Task: estimate the DFT (r2SCAN) result for tetragonal Rh₄Zn₂GaGe (space group P4/mmm, tetragonal).
Answer: states at the Fermi level per eV per atom of its element (Rh 4d) 0.24, states at the Fermi level per eV per atom of its element (Zn 3d) 0.008, states at the Fermi level per eV per atom of its element (Ga 4s) 0.022, states at the Fermi level per eV per atom of its element (Ga 4p) 0.089, states at the Fermi level per eV per atom of its element (Ge 4s) 0.017 and states at the Fermi level per eV per atom of its element (Ge 4p) 0.12

Q: What does DFT (r2SCAN) give for tetragonal Ti₂NiIr₂CuGa₂ (space group P4̄m2, tetragonal)?
A: The states at the Fermi level per eV per atom of its element (Ti 3d) is 0.80, the states at the Fermi level per eV per atom of its element (Ni 3d) is 0.25, the states at the Fermi level per eV per atom of its element (Ir 5d) is 0.27, the states at the Fermi level per eV per atom of its element (Cu 3d) is 0.27, the states at the Fermi level per eV per atom of its element (Ga 4s) is 0.023 and the states at the Fermi level per eV per atom of its element (Ga 4p) is 0.25.

Q: What does r2SCAN+rVV10 give for rhombohedral Pd₃RhSe₈ (space group R3̄m, rhombohedral)?
A: The states at the Fermi level per eV per atom of its element (Pd 4d) is 0.091, the states at the Fermi level per eV per atom of its element (Rh 4d) is 0.48 and the states at the Fermi level per eV per atom of its element (Se 4p) is 0.35.

Q: What does DFT (r2SCAN) give for tetragonal Ni₉InSi₂ (space group P4/mmm, tetragonal)?
A: The states at the Fermi level per eV per atom of its element (Ni 3d) is 0.77, the states at the Fermi level per eV per atom of its element (In 5s) is 0.11, the states at the Fermi level per eV per atom of its element (In 5p) is 0.065 and the states at the Fermi level per eV per atom of its element (Si 3p) is 0.093.

Q: What does DFT (r2SCAN) give for orthorhombic YAg₄Si₂ (space group Cmmm, orthorhombic)?
A: The states at the Fermi level per eV per atom of its element (Y 4d) is 0.49, the states at the Fermi level per eV per atom of its element (Ag 4d) is 0.055 and the states at the Fermi level per eV per atom of its element (Si 3p) is 0.32.

Q: What does DFT (r2SCAN) give for tetragonal Ni₂AgGa₂ (space group P4/mbm, tetragonal)?
A: The states at the Fermi level per eV per atom of its element (Ni 3d) is 0.64, the states at the Fermi level per eV per atom of its element (Ag 4d) is 0.041, the states at the Fermi level per eV per atom of its element (Ga 4s) is 0.035 and the states at the Fermi level per eV per atom of its element (Ga 4p) is 0.29.

Task: estimate the DFT (r2SCAN) result for tetragonal BaPd₂SnSb (space group P4/nmm, tetragonal).
Answer: states at the Fermi level per eV per atom of its element (Ba 5d) 0.49, states at the Fermi level per eV per atom of its element (Pd 4d) 0.31, states at the Fermi level per eV per atom of its element (Sn 5s) 0.071, states at the Fermi level per eV per atom of its element (Sn 5p) 0.44, states at the Fermi level per eV per atom of its element (Sb 5s) 0.030 and states at the Fermi level per eV per atom of its element (Sb 5p) 0.66

Q: What does DFT (r2SCAN) give for orthorhombic Cu₃GeSe₂S₂ (space group Fmm2, orthorhombic)?
A: The states at the Fermi level per eV per atom of its element (Cu 3d) is 0.61, the states at the Fermi level per eV per atom of its element (Ge 4s) is 0.010, the states at the Fermi level per eV per atom of its element (Ge 4p) is 0.043, the states at the Fermi level per eV per atom of its element (Se 4p) is 0.79 and the states at the Fermi level per eV per atom of its element (S 3p) is 0.42.

Q: What does DFT (r2SCAN) give for orthorhombic LaScNi₂ (space group Amm2, orthorhombic)?
A: The states at the Fermi level per eV per atom of its element (La 5d) is 0.67, the states at the Fermi level per eV per atom of its element (La 4f) is 0.10, the states at the Fermi level per eV per atom of its element (Sc 3d) is 0.79 and the states at the Fermi level per eV per atom of its element (Ni 3d) is 0.27.

Q: What does DFT (r2SCAN) give for orthorhombic IrPdSi (space group Pnma, orthorhombic)?
A: The states at the Fermi level per eV per atom of its element (Ir 5d) is 0.76, the states at the Fermi level per eV per atom of its element (Pd 4d) is 0.37 and the states at the Fermi level per eV per atom of its element (Si 3p) is 0.26.

Task: estimate the DFT (r2SCAN) result for tetragonal ordered NiIn₀.₅Ga₀.₅ (space group P4/mmm, tetragonal).
Answer: states at the Fermi level per eV per atom of its element (Ni 3d) 0.50, states at the Fermi level per eV per atom of its element (In 5s) 0.047, states at the Fermi level per eV per atom of its element (In 5p) 0.26, states at the Fermi level per eV per atom of its element (Ga 4s) 0.038 and states at the Fermi level per eV per atom of its element (Ga 4p) 0.23

Q: What does DFT (r2SCAN) give for orthorhombic CrRuAs (space group Pnma, orthorhombic)?
A: The states at the Fermi level per eV per atom of its element (Cr 3d) is 0.035, the states at the Fermi level per eV per atom of its element (Ru 4d) is 0.044, the states at the Fermi level per eV per atom of its element (As 4s) is 0.003 and the states at the Fermi level per eV per atom of its element (As 4p) is 0.011.